We ran PET-OMat-S (machine-learned potential) on CaMg3As2N6 (space group P1) and found that its bulk elastic modulus is 119 GPa. We ran GGA-PBEsol on lithium cadmium antimonide (LiCdSb) (space group P63mc, no. 186) and found that its bulk elastic modulus is 42 GPa. We ran WC on CuGa3P2Se2 (space group P-4m2, no. 115) and found that its bulk elastic modulus is 76 GPa. We ran PET-MAD-S 1.6 (machine-learned potential) on NbRu7 (space group Fmm2) and found that its bulk elastic modulus is 238 GPa. We ran GGA-PBEsol on Fr3At2IBr3Cl3 (space group Cm) and found that its bulk elastic modulus is 11 GPa. We ran GGA-PBEsol on Ta2WCu (space group Fm-3m) and found that its bulk elastic modulus is 225 GPa. When scandium gallium oxide (Sc3GaO) (space group Pm-3m, no. 221) is calculated with MACE-MPA-0 (machine-learned potential), the bulk elastic modulus is 105 GPa. When calcium scandium copper silicide (CaScCu2Si2) (space group P-3m1, no. 164) is calculated with GGA-PBEsol, the bulk elastic modulus is 85 GPa. When AsGa5N3P (space group Imm2, no. 44) is calculated with PET-OMAD-S (machine-learned potential), the bulk elastic modulus is 123 GPa. We ran PET-OMat-S (machine-learned potential) on AsNb3P3Ta (space group Pmm2, no. 25) and found that its bulk elastic modulus is 184 GPa. We ran PET-OMat-S (machine-learned potential) on the Pd-Al-Sn compound Pd2Al3Sn (space group Pn-3m, no. 224) and found that its bulk elastic modulus is 103 GPa. We ran MACE-MPA-0 (machine-learned potential) on Ti4BO (space group P2/m) and found that its bulk elastic modulus is 129 GPa. When Sr4MnCuO6 (space group C2/m) is calculated with HSE, the bulk elastic modulus is 90 GPa. We ran PET-OMat-S (machine-learned potential) on CaHN2Sr (space group P-1, no. 2) and found that its bulk elastic modulus is 46 GPa. We ran Stillinger-Weber (force field) on Cd2S3TeZn2 (space group R3m, no. 160) and found that its bulk elastic modulus is 84 GPa. We ran PET-MAD-S 1.6 (machine-learned potential) on the Ta-Nb-Al compound TaNb2Al9 (space group Fmmm, no. 69) and found that its bulk elastic modulus is 124 GPa. When Sr5Te4Se (space group C2/m) is calculated with GGA-PBEsol, the bulk elastic modulus is 37 GPa. We ran Stillinger-Weber (force field) on S2SeTeZn4 (space group P-4m2, no. 115) and found that its bulk elastic modulus is 90 GPa. We ran MACE-MPA-0 (machine-learned potential) on CaB2SiS6 (space group P1) and found that its bulk elastic modulus is 37 GPa. We ran SevenNet-0 (machine-learned potential) on Ca2STe3Th (space group Amm2, no. 38) and found that its bulk elastic modulus is 26 GPa. We ran PET-OMat-S (machine-learned potential) on the Mo-Ni compound MoNi3 (space group Pmmm, no. 47) and found that its bulk elastic modulus is 214 GPa. When LiAlI4 (lithium tetraiodoaluminate) (space group I-4, no. 82) is calculated with PET-OMat-S (machine-learned potential), the bulk elastic modulus is 4 GPa. When cesium gold copper telluride (CsAuCuTe2) (space group Cmme, no. 67) is calculated with HSE (remark: doubtful: it relaxed to a cell whose proportions differ from the given one's by over 8%), the bulk elastic modulus is 10 GPa. We ran r²SCAN on AgBiCl2S (space group Cmcm, no. 63) and found that its bulk elastic modulus is 43 GPa. We ran N12 on Sr2Sb2O5 (space group C2/m) and found that its bulk elastic modulus is 41 GPa. We ran GGA-PBEsol on lithium zinc gallium selenide (LiZn2GaSe4) (space group I-42m, no. 121) and found that its bulk elastic modulus is 51 GPa. We ran r²SCAN on the Fe-Co-Al compound FeCo4Al3 (space group P4/mmm, no. 123) and found that its bulk elastic modulus is 191 GPa. We ran MACE-MPA-0 (machine-learned potential) on the Mo-Pt-Zn compound MoPt6Zn (space group P4/mmm, no. 123) and found that its bulk elastic modulus is 242 GPa. When CsNa2O6RbTiZr (space group Amm2, no. 38) is calculated with HSE, the bulk elastic modulus is 54 GPa. When Ge7S5SeTe (space group R3m) is calculated with GGA-PBEsol, the bulk elastic modulus is 50 GPa. We ran DFT-LDA on cesium scandium cadmium bromide (CsScCdBr6) (space group P312, no. 149) and found that its bulk elastic modulus is 18 GPa. When potassium calcium iodide (K2CaI4) (space group C2/m, no. 12) is calculated with GGA-PBEsol, the bulk elastic modulus is 12 GPa.